DFT results

| Formula | Symmetry | Case | Theory | Lowest optical-branch frequency at the BZ center (negative for an imaginary mode) [cm⁻¹] |
|---|---|---|---|---|
| TaP | P63/mmc | at 2.5 GPa | PBEsol | 150.7 |
| LiPd | P-6m2 | +1.5% biaxial strain in the (10-10) plane | PET-OMAD-S (machine-learned potential) | 178.9 |
| In4Sb3P | P-43m | - | optB88-vdW | 36.63 |
| InBSb2 | P3m1, no. 156 | - | PET-OMat-S (machine-learned potential) | 21.82 |
| Al5P4As | Imm2, no. 44 | - | PET-OMat-S+D3(BJ) (machine-learned potential) | 85.57 |
| wurtzite mercury(II) selenide | P6_3mc, no. 186 | - | PBEsol | 20.29 |
| corderoite (Hg3S2Cl2) | I2_13, no. 199 | at 1 GPa | r2SCAN | 28.75 |
| Sn2Pb2Se3Te | P4/mmm, no. 123 | - | LDA | -56.53 |
| TaNbP2 | Imm2 | -1.6% biaxial strain in the (001) plane | SevenNet-l3i5 (machine-learned potential) | 130.5 |
| layered perovskite distrontium titanate | - | at 5 GPa | rigid-ion Morse (force field) | 114.6 |
| CoAl2 | Cmmm, no. 65 | - | PBE | -101.7 |
| CuAu-I-type Ga2SbAs | - | -1.6% biaxial strain in the (110) plane | PBE | 57.68 |
| Mg2Cu4S3Se3 | P3m1 | - | PET-MAD-S 1.6 (machine-learned potential) | 26.24 |
| Mg2FeB6 | C2/m, no. 12 | - | MACE-MPA-0 (machine-learned potential) | 134.6 |
| TiVO4 | I-4m2, no. 119 | - | PET-OMat-S (machine-learned potential) | 89.99 |
| InN | F-43m | +3% uniaxial strain along [110] | PBEsol | 431.9 |
| Fe3TeO6 | R3 | - | CHGNet 0.3.0 (machine-learned potential) | 91.47 |
| CaGa2 | P6_3/mmc, no. 194 | -1% biaxial strain in the (0001) plane | PET-OMat-S (machine-learned potential) | 103.7 |
| InGaO3 | R3c, no. 161 | - | MACE-MPA-0 (machine-learned potential) | 127.3 |
| SrPbHfTiO6 | Pmmm, no. 47 | - | PBE | -256.3 |
| ZrNbO4 | C2/m, no. 12 | - | MACE-MPA-0 (machine-learned potential) | -89.93 |
| Cd5HgS6 | P3m1, no. 156 | on the lattice of Cd5HgSe6 | PET-OMat-S (machine-learned potential) | 22.86 |
| Zr2TiTaSi4 | Pmm2, no. 25 | - | PET-OMat-S (machine-learned potential) | 44.50 |
| CuPt-ordered InGaP2 | - | +1.5% uniaxial strain along [0001], other dimensions held | PBEsol | 65.33 |
| calcium magnesium silicide | Pnma, no. 62 | +2.4% uniaxial strain along [001], other dimensions held | PET-OMat-S+D3(BJ) (machine-learned potential) | 119.0 |
| MgAg2In | Fm-3m, no. 225 | - | PBEsol | 92.53 |
| ZnC2Se2 | Pc | - | PET-OMAD-S (machine-learned potential) | 95.32 |
| Ga2AlPAs2 | I-4m2, no. 119 | - | PET-OMAD-S+D3(BJ) (machine-learned potential) | 70.48 |
| HgZnS2 | P3m1, no. 156 | on the lattice of HgZnSe2 | LDA | 44.26 |
| HfZrN2 | P4/mmm, no. 123 | +2% uniaxial strain along [100] | r2SCAN | 172.9 |
| rutile magnesium difluoride | - | - | PBE+D3 | 79.94 |
| Al4PAs2Sb | Cm | - | PBEsol | 59.14 |